According to r²SCAN, YPdAl4Ge2 [R-3m] has an energy of formation of -0.6 eV/atom.

At the r²SCAN+rVV10 level, HfNBr on InSe shows a binding energy of 12.4 meV/Å², a spacing of 3.50 Å and an interface dipole of -0.107 eV.